First-principles data

## rhombohedral MgLa2SiO6 [R-3]
PBEsol results
hole mass (harmonic mean over directions): 1.757 m_e

## rhombohedral ordered Cd0.75Mg0.25Se [R3m]
PBEsol results
hole mass (harmonic mean over directions): 0.221 m_e
shear modulus (Hill average): 15.26 GPa
Young's modulus (Hill average): 41.61 GPa
elastic constant C11: 76.32 GPa
elastic constant C12: 40.75 GPa

## monoclinic ruthenium(VIII) oxide [C2/c], +1% (001) biaxial strain
r2SCAN+D3(BJ) results
remark: doubtful
hole mass (harmonic mean over directions): 2.567 m_e

## hexagonal CoGaO3 [P6_3/mmc]
SCAN+rVV10 results
hole mass (harmonic mean over directions): 4.885 m_e

## NaCuSe [P63/mmc]
r2SCAN results
hole mass (harmonic mean over directions): 0.181 m_e

## cubic lithium gallium nitride [Ia-3], -2% (110) biaxial strain
r2SCAN results
hole mass (harmonic mean over directions): 0.746 m_e
energy relative to the unstrained cell: 6.242 meV/atom
mean in-plane stress, positive in tension: -5.704 GPa

## Ge4SeTe3 [Pm], -0.8% uniaxial strain along [100]
rev-vdW-DF2 results
hole mass (harmonic mean over directions): 0.135 m_e
energy relative to the unstrained cell: 0.241 meV/atom
uniaxial stress, positive in tension: -0.323 GPa

## orthorhombic lithium hydrogen sulfide [Pmc2_1]
TASK results
hole mass (harmonic mean over directions): 1.159 m_e

## tetragonal AuAlSe2 [I-42d]
r2SCAN results
hole mass (harmonic mean over directions): 0.271 m_e

## trigonal ScAgSe2 [P-3m1], (10-10) plane strained biaxially by +2.25%, remaining dimensions unchanged
mBEEF results
hole mass (harmonic mean over directions): 0.359 m_e
energy relative to the unstrained cell: 5.565 meV/atom
mean in-plane stress, positive in tension: 2.474 GPa

## YGeTaO6 [P312], -3% biaxial strain in the (0001) plane
LDA results
hole mass (harmonic mean over directions): 1.960 m_e

## SrYF5 [P4/mmm]
LDA results
hole mass (harmonic mean over directions): 2.507 m_e

## CsSn2Br5 [I4/mcm], +3% uniaxial strain along [110]
PBEsol+D3 results
remark: doubtful
hole mass (harmonic mean over directions): 2.129 m_e

## YbAsO4 [I41/amd], +3% uniaxial strain along [001]
HSE06 results
remark: doubtful
hole mass (harmonic mean over directions): 2.503 m_e

## orthorhombic YNbIr2Sb2 [Pmn2_1]
PBEsol results
hole mass (harmonic mean over directions): 0.793 m_e

## Ag3AlGa2S6 [P31c]
PBEsol results
hole mass (harmonic mean over directions): 0.575 m_e
shear modulus (Hill average): 28.90 GPa
Young's modulus (Hill average): 77.87 GPa
highest zone-centre vibration of the computed cell: 408.3 cm⁻¹
median energy of the optical transitions: 4.452 eV
energy relative to the P31m order with 67% unlike pairs: -0.036 meV/atom

## KRb5Cu2Br4 [C2/m], on the lattice of KRb5Au2Br4
r2SCAN+SOC results
remark: doubtful
hole mass (harmonic mean over directions): 2.298 m_e

## triclinic C6H23N3NiO7S [P-1]
rVV10 results
remark: doubtful
hole mass (harmonic mean over directions): 8.666 m_e

## monoclinic C5H5BO4 [P2_1/c], (001) plane strained biaxially by +2.4%, remaining dimensions unchanged
r2SCAN+D3(BJ) results
hole mass (harmonic mean over directions): 2.607 m_e

## monoclinic AuBi3O6 [P2/m]
r2SCAN results
remark: doubtful
hole mass (harmonic mean over directions): 1.624 m_e

## monoclinic RbKAgP [P2_1/m]
PBEsol results
remark: doubtful
hole mass (harmonic mean over directions): 1.953 m_e

## monoclinic Mg3Sn4GeO8 [Pm]
LDA results
remark: doubtful
hole mass (harmonic mean over directions): 1.424 m_e

## Al8C2S7O [Cm], +0.75% biaxial strain in the (010) plane
MS-PBEl results
remark: doubtful
hole mass (harmonic mean over directions): 0.939 m_e

## Th3P4-type trihafnium tetranitride, -1.2% [111] uniaxial strain
MGGAC results
hole mass (harmonic mean over directions): 0.532 m_e

## C10H18Br2N4S2Sn [P-1], -2.4% uniaxial strain along [010]
r2SCAN+D3(BJ) results
remark: doubtful: the cells may differ in a second way, such as a distortion that only some of them made, so their differences needn't come from the stated change
hole mass (harmonic mean over directions): 3.505 m_e
energy relative to the unstrained cell: -0.545 meV/atom

## elpasolite Cs2NaYbCl6, -2.4% (001) biaxial strain
PBEsol results
remark: doubtful
hole mass (harmonic mean over directions): 1.551 m_e

## indium tribromide, 2D sheet
LDA results
hole mass (harmonic mean over directions): 0.854 m_e

## perovskite potassium trifluorozincate, +1.2% (110) biaxial strain
PBEsol results
remark: doubtful
hole mass (harmonic mean over directions): 1.133 m_e

## tetragonal Li4Sr4Bi3Sb [I4mm], +1.5% [100] uniaxial strain
PBEsol results
hole mass (harmonic mean over directions): 0.182 m_e
energy relative to the unstrained cell: 1.133 meV/atom
uniaxial stress, positive in tension: 0.845 GPa

## triclinic C5H3BrN2Se2 [P1], under 4 GPa
r2SCAN+D3(BJ)-ATM results
hole mass (harmonic mean over directions): 1.308 m_e

## MgZn3Se4 [Cm]
vdW-DF results
hole mass (harmonic mean over directions): 0.374 m_e

## triclinic ordered CuBTe0.25S0.25Se1.5 [P1]
PBEsol results
hole mass (harmonic mean over directions): 0.333 m_e